DFT results

Formula	Space group	System	Functional	Calculated band gap with spin-orbit coupling [eV]
MgHgSi2P4	I-4	temperature: 900, carriers: holes, doping: 19	r2SCAN's bands with HSE06's correction to the gap (with spin-orbit coupling)	2.19
Sc2SeS2	C2/m	temperature: 300, bands: hse06, carriers: holes, doping: 19	derived from HSE06 and from r2SCAN's bands fitted to HSE06's (with spin-orbit coupling)	1.51
BiIrS	P213	temperature: 600, carriers: electrons, doping: 19	r2SCAN's bands with HSE06's correction to the gap (with spin-orbit coupling)	1.26
hexagonal antiperovskite Ba₃BiN	-	temperature: 600, carriers: holes, doping: 19	r2SCAN's bands with HSE06's correction to the gap (with spin-orbit coupling)	1.09
ZrTe₂O₈	C2/c	temperature: 300, carriers: electrons, doping: 19	r2SCAN's bands with HSE06's correction to the gap (with spin-orbit coupling)	3.06
ScSI	Pmmn	temperature: 600, carriers: electrons, doping: 19	r2SCAN's bands with HSE06's correction to the gap (with spin-orbit coupling)	2.49
Bi₂₄O₃₃(AsO₄)₂	P222	-	HSE06	2.42
Cd₃BeTe₄	I4̄2m	temperature: 300, bands: hse06, carriers: electrons, doping: 19	derived from HSE06 and from r2SCAN's bands fitted to HSE06's (with spin-orbit coupling)	1.79